compound  symmetry  case  method  remark  result
TbSF  P4/nmm, tetragonal  Br-for-S substitution  r²SCAN with HSE06 band edges  4f levels left out  trap level Et − Ev (+/0) 2.15 eV; donor ionization energy (+/0) 0.02 eV
ordered InAs0.875P0.125  F-43m, cubic  (1 0 0) slab, terminated by a half layer of In over As3P, from the bulk band edges  r²SCAN+rVV10  -  electron affinity (EA) 4.55 eV
Sr3In2P4  Pnnm  Sr vacancy, site 4g at 0.29 0.2 0  r²SCAN+rVV10 with HSE06 band edges  further charges may be stable  trap level Et − Ev (-/2-) 0.21 eV; trap depth Ec − Et (-/2-) 1.12 eV
bixbyite In2O3  Ia-3, cubic  interstitial Ag diffusion, q = +1  r2SCAN  -  3D migration barrier 1.25 eV
ordered TiGe0.75Si0.25  P2_1/m, monoclinic  (1 0 0) slab, terminated by Ti2GeSi over 2 Ge  r2SCAN  -  workfunction 4.12 eV
LiCaNiF6  P-31c  neutral F vacancy, F-rich  r²SCAN+U  -  Δμ_tot 1 Bohr magnetons
Ir4Ge5  P-4c2, tetragonal  (1 0 4) slab, terminated by Ge over Ge and Ge, from the bulk band edges  r2SCAN  -  E_vac − E_VBM 4.60 eV
C6H4CsNO3  P21/c  Cl on O's site, site 4e at 0.14 0.49 0.16  DD-RSH-CAM  -  trap level Et − Ev (+/0) 2.86 eV; donor ionization energy (+/0) 2.71 eV; acceptor ionization energy (0/-) 4.89 eV; trap depth Ec − Et (0/-) 0.69 eV
Sb2F13  P-1  (012) surface, ending in Sb over F  r²SCAN+rVV10  The work function lies outside the usual range, so it may be wrong  perpendicular relaxation of the outermost antimony atoms away from the slab's central plane -0.33 angstrom
bixbyite Y2O3  -  interstitial K diffusion, q = +1  r2SCAN  this method missed its lab check  3D migration barrier 1.57 eV
CsAgO  I4/mmm  (001) surface, ending in CsAgO over CsAgO  r²SCAN+rVV10  -  perpendicular relaxation of the outermost cesium atoms away from the slab's central plane 0.01 angstrom; perpendicular relaxation of the outermost silver atoms away from the slab's central plane -0.07 angstrom; perpendicular relaxation of the outermost oxygen atoms away from the slab's central plane -0.10 angstrom
CaB4O7  Pmn21  interstitial O  r²SCAN with HSE06 band edges  further charges may be stable  no. of unpaired e⁻ (charge +1) 1; no. of unpaired e⁻ (charge 0) 0.00; no. of unpaired e⁻ (charge -1) 1; no. of unpaired e⁻ (charge -2) 0.00
Sr2P4O12·6H2O  P-1, triclinic  (0 0 1) slab, terminated by H over O, H, H and O, from the bulk band edges  r2SCAN  -  E_vac − E_VBM 7.44 eV
InAl2As3  Cc  In on Al's site, site 4a at 0.0 0.25 0.5, in the growth that favours it most  r²SCAN+rVV10 with HSE06 band edges  -  defect formation energy at the valence band maximum (q = 0) 0.06 eV
GdNiP  P6_3/mmc, hexagonal  (0001) slab, terminated by a half layer of Gd over NiP, pattern: 2 of 2 that end so  r2SCAN  -  local magnetic moment of the topmost Gd atoms 7.12 Bohr magnetons
WS2  P63/mmc  Zn migration by the interstitial mechanism, bulk 2H, charge 0  HSE06  -  migration energy in the (0 0 1) plane 1.08 eV
V2AlC MAX phase  -  (10-11) slab, terminated by C over Al and, on the other side, terminated by Al over V  r2SCAN  -  γ_avg 2.74 J m-2; mean direction-averaged surface stress (tensile positive) 1.3 N/m
Cs3Bi2Br9  P-3m1, trigonal  Se-for-Br substitution, Wyckoff 3e, x = 0.5, y = 0, z = 0  r²SCAN+rVV10 with HSE06 band edges  -  free-to-bound emission linewidth at 300 K (electron capture in charge state 0) 0.49 eV
monoclinic HfO2  -  defect pair of a Hf vacancy and an O vacancy  HSE06  the host may rearrange around v_Hf–v_O(+2); a lower state of v_Hf–v_O(+2) may be missing; the host may rearrange around v_Hf–v_O(+1)  trap level Et − Ev (2+/+) 0.63 eV; trap depth Ec − Et (2+/+) 5.06 eV
InP  -  Sb migration by the interstitial mechanism, zinc-blende, charge +1  RPA+ on r²SCAN's orbitals  -  3D migration barrier 0.96 eV
CoTiSe4  P2/m, monoclinic  -  r²SCAN+rVV10  -  exfoliation energy per unit area 20.9 meV/Å²; layer exfoliation energy (ΔE_exf) 69 meV per atom; N(EF) of the monolayer 0.37 per eV per atom; work function W of the 2D sheet 5.63 eV; layer thickness d (between outermost atomic centres) 3.11 angstrom
AlAs  -  defect pair of a C-for-As substitution and a C-for-As substitution  HSE06  -  net spin moment at charge -2 0 Bohr magnetons
Ga2S3  Imm2, orthorhombic  O-for-S substitution, 2a (0, 0, 0.24)  HSE06  -  trap level Et − Ev (+/0) 0.14 eV; donor ionization energy (+/0) 2.44 eV
Ca4HfN4  P-1, triclinic  (0 1 -1) slab, terminated by Ca over N, from the bulk band edges  r2SCAN  -  E_vac − E_VBM 2.46 eV
Dy2Au2In  P4/mbm, tetragonal  (1 0 0) slab, terminated by a half layer of In over Au  r2SCAN  -  workfunction 4.15 eV
Zr6SiSb2  P-62m, hexagonal  (0001) slab, terminated by Zr3Sb2 over Zr3Si and, on the other side, terminated by Zr3Si over Zr3Sb2  r2SCAN  -  γ_avg 1.87 J m-2; mean direction-averaged surface stress (tensile positive) 1.1 N/m
(Y0.25Bi0.75)2Ir2O7  Fd-3m, cubic  disordered solid solution  r2SCAN  -  mean first-shell distance R for Y–O pairs 2.39 angstrom; mean first-shell distance R for Bi–O pairs 2.45 angstrom
As2SeS2  P2_1/c, monoclinic  H interstitial  HSE06  -  trap level Et − Ev (+/-) 1.38 eV; trap depth Ec − Et (+/-) 0.41 eV
K2Mn3S4  P2/c, monoclinic  (0 0 1) slab, terminated by a half layer of K over Mn, from the bulk band edges  r2SCAN  -  E_vac − E_VBM 5.03 eV
Ga5As3S3  Pmm2, orthorhombic  As-on-Ga antisite, Wyckoff 1a (0, 0, 0), at the chemical potential limit that most favors the defect  r²SCAN with HSE06 band edges  further charges may be stable  defect formation energy at the valence band maximum (q = +2) 0.51 eV; defect formation energy at the valence band maximum (q = +1) 0.90 eV; defect formation energy at the valence band maximum (q = 0) 1.76 eV
Si  -  defect pair of S on a lattice site and the Si self-interstitial  HSE06  S_Si–Si_i(0) has rearranged away from the named sites  binding energy (positive = bound) for S(Si)⁰ + Si(i)⁰ → (S(Si)–Si(i))⁰ 4.21 eV
ordered Sc0.25Ga0.75N  Cm, monoclinic  Ga vacancy, 2a (0.5, 0, 0.49)  r²SCAN with HSE06 band edges  further charges may be stable  emission linewidth at 300 K for hole capture by the -2 charge state 0.36 eV